Computed values

amorphous In-Ga oxide (In:Ga = 2:1), Ga atom (bonded to 4 O; 2.69 Å from the defect) at interstitial H (charge -1; as H on metal; nearest metals In at 1.9 Å, In at 2.0 Å, In at 2.4 Å, Ga at 2.7 Å and Ga at 3.2 Å) by LAK on r²SCAN geometries (remark: such values missed their lab check; a learned potential made the glass; usually not the lowest form at this charge) → ⁷¹Ga quadrupole coupling C_Q (eQV_zz/h) 21.5 MHz
the reaction Ta(CH3)3Cl2* + H* → Ta(CH3)2Cl2* + CH4* on Si-terminated TaSi2(10-12) by RPBE//rev-vdW-DF2 → ΔE‡ from the separately adsorbed reactants 0.67 eV
aqueous oxidation of the Si-Si bond of Si(OH)3-SiH3 (a cluster model of silicon) by H2O2 with H3O⁺, 3 further explicit waters, etchant at 1 mol/L, its parts already together, multistep oxidation by ωB97M-V/C-PCM//B3LYP-D4 (remark: this method missed its lab check) → maximum Gibbs energy rise from the reactants or any minimum to a later transition state at 25 °C 91.5 kJ mol⁻¹, log10(k$_{Eyring}$/s⁻¹) per bond at 25 °C with 1 mol/L pre-associated etchant -3.2
amorphous InZnO_x (In/Zn = 2/1), In atom (bonded to 5 O at 2.04 to 2.23 Å), defect-free, quenched sample 1 by LAK on r²SCAN geometries (remark: such values missed their lab check, which had only other elements; a learned potential made the glass; the sign means little, as η is near 1) → ¹¹⁵In quadrupolar coupling constant C_Q -251 MHz
amorphous GaZnO_x (Ga/Zn = 2/1), O atom (bonded to 1 Ga and 2 Zn at 1.82 to 1.93 Å), defect-free, quenched sample 1 by HSE06 on r²SCAN geometries (remark: such values missed their lab check; a learned potential made the glass) → electric quadrupole coupling constant C_Q of the O-17 nucleus 4.96 MHz
a free-standing (111) film of 5 cation layers cut from polar orthorhombic (Pca21) ZrO2, polar axis c, with 1 × (OH⁻ added on the positive face and H⁺ added on the negative face) per 46 Å² cell by r²SCAN+rVV10 (remark: not checked against measurements) → cation sublattice layer spacing L1–L2 (L1 at the positive face of the polarization P) 2.976 Å, cation sublattice layer spacing L2–L3 (L1 at the positive face of the polarization P) 2.959 Å, cation sublattice layer spacing L3–L4 (L1 at the positive face of the polarization P) 2.969 Å, cation sublattice layer spacing L4–L5 (L1 at the positive face of the polarization P) 2.954 Å
ruthenium incorporated on the aluminum sublattice at the 35.4° asymmetric Σ27 boundary joining the (1 $\bar{4}$ 1) and ($\bar{1}$1 $\bar{4}$ 5) faces of two CsCl-type RuAl grains, lowest arrangement found, 7.06 antisite atoms per nm² by r²SCAN + Landauer transport (remark: this method missed its lab check on pure metals' clean boundaries; without spin, though a magnetic state lies lower) → RA product 1.95 fΩ m², mean electron reflectance with the (1 $\bar{4}$ 1) grain as the incident side 71.7 %, mean electron reflectance with the ($\bar{1}$1 $\bar{4}$ 5) grain as the incident side 72.8 %, Landauer conductance per unit area 0.3699 ×10¹⁵ S/m²
4H-SiC (P6$_{3}$mc), Ga$_{C}$ defect, 4H polytype, hexagonal (h) C site, charge -1, no free-carrier scattering, 1e20 defects/cm³, averaged over directions by HSE06 (partly with r²SCAN force constants) + T-matrix and Boltzmann transport (remark: the same calculation in r2SCAN missed its lab check on dopants that give free carriers; the defect's scattering is probably a little low) → lattice thermal conductivity at 300 K with a boundary scattering length of 20 nm 24.3 W m⁻¹ K⁻¹, lattice thermal conductivity at 300 K with a boundary scattering length of 100 nm 49.9 W m⁻¹ K⁻¹, lattice thermal conductivity at 300 K with a boundary scattering length of 1000 nm 84.8 W m⁻¹ K⁻¹
the aqueous equilibrium [Zr(OH)(H2O)6]³⁺ + H2O ⇌ [Zr(OH)2(H2O)6]²⁺ + H⁺ by ωB97M-V/SMD//B3LYP-D4 with 12 explicit outer waters (remark: this method missed its lab check; the method's mean absolute error on like measurements is 1.6 log units; a structure keeps a stray imaginary mode) → acid dissociation constant (pKa) at 25 °C 1.2, standard reaction Gibbs energy at 25 °C 6.8 kJ mol⁻¹
Pca2₁ HfO$_{2}$ with 6.25% Ce on the cation sites, clamped to the polar phase's (111) plane at +3% biaxial strain, in its own lowest orientation, one quasi-random Hf30Ce2O64 cell by LDA (remark: not checked against measurements) → smallest of the three pseudocubic lattice parameters 5.074 Å, median of the three pseudocubic lattice parameters 5.076 Å, long-axis lattice parameter of the pseudocubic cell 5.265 Å
zinc-blende Si$_{0.5}$Ge$_{0.5}$, Pt$_{Si}$ defect, an ordered alloy, net spin 2 μB at charge 0 and 1 μB at charge -1 by HSE06 + one-dimensional multiphonon theory (remark: the same atoms are lower as another defect; the spin is unsure; from an extrapolated curve; other routes probably dominate; such values missed their lab check badly, and real capture can be far faster) → σ$_{p}$ (direct multiphonon, 300 K, q = -1) 2.7e-18 cm², σ$_{p}$ (direct multiphonon, 150 K, q = -1) 1.8e-21 cm², σ$_{p}$ (direct multiphonon, 450 K, q = -1) 6.4e-17 cm², direct multiphonon rate coefficient for hole capture at T = 300 K into the defect with initial charge q = -1 4.7e-11 cm³/s, local Arrhenius activation energy of the cross-section for capturing a hole at charge -1, near 300 K 0.23 eV
NH$_{2}$/NH-terminated amorphous Si$_{3}$N$_{4}$ (4.3 NH$_{2}$/nm², 4.3 NH/nm²), tetrakis(dimethylamido)zirconium adsorbed, 1.16 nm² cell by HSE06-D3(BJ)//r²SCAN+rVV10 (remark: not checked against measurements; one patch of a glass that a learned potential made; the slab has a lower form) → adsorption energy for molecular (undissociated) adsorption, negative if favorable -1.31 eV
decomposition of adsorbed Mo(N(CH$_{3}$)$_{2}$) to an adsorbed Mo atom and adsorbed N(CH$_{3}$)$_{2}$ on the Si-terminated (110) surface of Mo$_{3}$Si by rev-vdW-DF2 (remark: this method missed its lab check) → activation energy (E$_{a}$) relative to the adsorbed reactant state 0.77 eV
RhSn$_{2}$ (I4/mcm), r2SCAN structure by r²SCAN + SOC + Boltzmann transport with a constant mean free path (remark: the same calculation in r2SCAN missed its lab check) → apparent charge-carrier density from the modulus of the mean Hall constant at 295 K 3.84 ×10²² cm⁻³, Hall mobility μ$_{H}$ at 295 K per nanometer of mean free path 1.04 cm²/Vs
gas-phase dissociative ionization e⁻ + acac → CH3C(O)CHCO + CH3⁺ + 2 e⁻, parent molecule: the neutral radical of the acetylacetonato ligand by CCSD(T)//ωB97X-D3(BJ) (remark: not checked against measurements) → reaction threshold energy from thermochemistry at 0 K 11.02 eV
the gas-phase abstraction WH2Cp2 + NH2 → WHCp2 + NH3 by transition-state theory with Eckart tunneling on r²SCAN-D4//ωB97X-D3(BJ) (remark: not checked against measurements; overstated, as the saddle lies below the reactants; strong spin-orbit coupling is left out) → log₁₀[k$_{∞}$(100 °C)/(cm³ molec⁻¹ s⁻¹)] -10.6, log₁₀[k$_{∞}$(200 °C)/(cm³ molec⁻¹ s⁻¹)] -11.0, log₁₀[k$_{∞}$(300 °C)/(cm³ molec⁻¹ s⁻¹)] -11.1, log₁₀[k$_{∞}$(400 °C)/(cm³ molec⁻¹ s⁻¹)] -11.2